DFT results

| Formula | Space group | Method | Result |
|---|---|---|---|
| tetragonal NbSi₄C₅ | I-4 | DFT-PBEsol | formation energy 0.01 eV per atom |
| tetragonal YScGe | P4/nmm | PET-OMat-S (machine-learned potential) | V/N 23.4 Å³ per atom |